crystal  symmetry  theory  crystallographic density D_x [g/cm³]  energy relative to competing phases [meV atom⁻¹]
monoclinic K₂SmP₂S₇  C2  r2SCAN+rVV10  2.74  -5